Crystal & Symmetry & Functional & Formation energy per atom [eV/atom] \\
\hline
LiAl$_7$O$_2$N$_6$ & P2/m & r2SCAN & -1.95 \\